When a defect pair of Ti incorporated on the Si sublattice and a Si-on-N antisite in β-Si3N4 (space group P63/m) (charge +3, spin 1, on the N site with 3 Si at a mean 1.74 Å, about Cs symmetry, nucleus: Si with 4 N at 1.70 to 1.79 Å, 3.13 Å from the atom with the most spin, mean of 2 alike) is calculated with HSE06 hybrid DFT, the Voronoi spin population of the atom is 0.004 electrons and the integrated d spin density inside the atomic PAW sphere is 0.001 electrons.
We ran r2SCAN with a full core hole on an O atom (neighbours Zn at 2.00 Å (which has 4 O), In at 2.05 Å (5 O), In at 2.14 Å (5 O), Zn at 2.18 Å (4 O)) in low-density amorphous InGaZnO4 (5.24 g/cm³) (melt-quench model no. 8, without defects, 1 eV smearing, energy calibration from the experimental ZnO peak position) (remark: such values missed their lab check; a learned potential made the glass) and found that its rising-edge energy at 0.25 Mb in the O K-edge absorption spectrum is 531.76 eV, its E_centroid (O K-edge XAS, 528–548 eV) is 538.35 eV, its position of the 1st of 3 absorption peaks at the O K edge is 533.9 eV, its O K-edge absorption peak energy (2nd of 3 peaks) is 538.4 eV and its position of the 3rd of 3 oxygen K-edge X-ray absorption peaks is 543.2 eV.
We ran harmonic transition-state theory on optB88-vdW//rev-vdW-DF2 on *CH3CH2I → *CH2CH2I + *H on Ir(111) predosed with fluorine to 11.6 atoms nm⁻² (A = 1.03 nm²) (remark: the same calculation in rev-vdW-DF2 missed its lab check on clean surfaces' barriers) and found that its log10(k_f/s⁻¹) at 200 °C is 1.4, its log10(k_f/s⁻¹) at 300 °C is 3.2, its log10(k_f/s⁻¹) at 400 °C is 4.4 and its common logarithm of the rate constant of the back reaction in s⁻¹ per site, at 300 °C and unit coverages is 4.4.
When an O atom (neighbours Ga at 2.00 Å (which has 6 O), Zn at 2.02 Å (4 O), In at 2.19 Å (6 O), In at 2.19 Å (5 O)) in amorphous indium gallium zinc oxide with an atomic ratio of In:Ga:Zn = 1:2:1 (melt-quench model no. 8, without defects, 1 eV smearing, energy calibration from the experimental ZnO peak position) is calculated with r2SCAN with a full core hole (remark: not checked against measurements; a learned potential made the glass), the cross section at the 1st of 4 maxima in the O K-edge NEXAFS spectrum is 0.98 Mb, the O K-edge absorption cross section at the 2nd of 4 peaks is 0.96 Mb, the σ_peak (O K-edge XAS, peak 3 of 4) is 0.88 Mb and the O K-edge NEXAFS peak height (absolute cross section, 4th of 4 peaks) is 0.28 Mb.
We ran HSE06+D3(BJ) on a V_S–O complex near the a-Al2O3/1L-MoS2 interface (1.5 Å from interface 1, on the MoS2 monolayer side) (remark: one site in one model; not checked against measurements) and found that its ΔE_pass vs. O2 molecules, Fermi level at the monolayer MoS2 midgap (exothermic < 0) is -4.16 eV and its passivation reaction energy (negative if exothermic) from H2O, releasing H2 (Fermi level at mid-gap of monolayer MoS2) is -1.55 eV.
We ran HSE06 hybrid DFT on Ir on Al's site in GaAl7N8 (space group Cm) (an ordered alloy, on the 4b site with 4 N neighbours at a mean 1.89 Å) (remark: spin-orbit coupling matters here, and is left out; less sure for a partly filled d or f shell; the host's gap may be too narrow) and found that its charge-state transition level (2-/-) referenced to the VBM is 4.38 eV and its charge-state transition level (2-/-) under the CBM is 0.85 eV.
When gaseous IrH(OH)Cl3 is calculated with PBE0-D3(BJ)//ωB97X-D3(BJ) (remark: strong spin-orbit coupling is left out), the S–T gap (E_singlet − E_triplet) is 29.5 kJ/mol.
We ran r2SCAN+rVV10 on the etch step *Al + *OH + HCl(g) → *Al-Cl + H2O(g) (HCl turning OH into H2O) on AlN(0001) with 75% of the top-layer Al atoms terminated by OH and 25% by H2O (in-plane cell area of 1.00 nm²) (remark: one edge is a state of the slab's back; the polar slab has an unscreened field; the surface is metastable, as it has a lower form) and found that its slab HOMO energy vs. vacuum before the reaction step is -6.93 eV and its E_LUMO − E_vac of the slab before reaction is -3.46 eV.
When the reaction Ru(dmbd)(CO)3* → Ru(CO)3* + dmbd* on Ru(10-15) precovered with 5.9 CO per nm² (1.69 nm² cell, dmbd: 2,3-dimethylbutadiene) is calculated with r2SCAN+rVV10//rev-vdW-DF2 (remark: the same calculation in rev-vdW-DF2 missed its lab check on clean surfaces' barriers; no saddle was found on the path), the peak energy of the proposed reaction pathway with respect to the adsorbed reactant is 1.26 eV.
We ran r2SCAN molecular dynamics on the recoil ejection of H from the surface of InP(100)-(2×2), ending in P dimers with one H each (one trajectory with 3.532 eV imparted along the outward normal to the topmost atom, H, held to the surface by 1 H-P bond, 1.39 nm² surface cell at 0 K) and found that its largest force drawing H back toward the surface is 3.24 eV/Å, its height gained by the hydrogen atom at the force maximum is 0.53 angstrom, its polar ejection angle θ as the H clears the surface is 17 degrees, its E_kin,∥(H) on clearing the surface is 0.02 eV, its substrate kinetic energy as the hydrogen atom escapes from the surface is 0.07 eV and its largest displacement of any substrate atom when the hydrogen atom breaks free of the surface is 0.08 angstrom.
When the band of the O-H stretch of hydrogen-bonded OH bonded to Si (the 2nd highest in wavenumber of 3 such; one mode per cell) at the reacting site before the step O-H* + (O)2Hf(NEtMe)2* → (O)3Hf(NEtMe)* + HNEtMe (earlier: Hf(NEtMe)4 binds at O-H and loses NEtMe as HNEtMe, then the grafted group loses NEtMe as HNEtMe to another O-H) on amorphous SiO2 with 4.1 OH/nm² (simulation cell of 1.5 nm²) is calculated with r2SCAN+rVV10 (remark: such values missed their lab check in r2SCAN+rVV10; one small patch, and a learned potential made the glass), the harmonic normal-mode frequency is 3601 cm-1 and the harmonic wavenumber with deuterium substituted for hydrogen is 2621 cm-1.
We ran r2SCAN meta-GGA on scandium impurity atoms dissolved in Cu (space group Fm-3m) (remark: this method missed its lab check on differences between solutes) and found that its equilibrium activation enthalpy of vacancy-assisted diffusion, with its most stable site as the zero of energy is 1.61 eV.